Simulation summary

## otherwise hydrogen-terminated Si(110) surface, band of the antisymmetric deformation of GeH3 bonded to Si (2 modes per cell) at the reacting site before the step GeH3* → GeH* + H2(g) (at two bonded surface atoms (Si-GeH3 and Si-H)), cell area 1.3 nm²
r²SCAN+rVV10 results
harmonic wavenumber (intensity-weighted mean): 878 cm-1
harmonic wavenumber with D in place of H: 624 cm-1

## methylated amorphous SiO2 (a model of SiOCH), with 2.8 Si-CH3 and 1.4 OH per nm², reaction O-H* + SiH2(NEt2)2 → O-SiH(NEt2)2* + H2 (SiH2(NEt2)2 = bis(diethylamino)silane), 1.45 nm² cell
r²SCAN+rVV10 results
remark: one patch of a glass that a learned potential made; the slab may have a lower form
length of the new Si-O bond in the product: 1.66 Å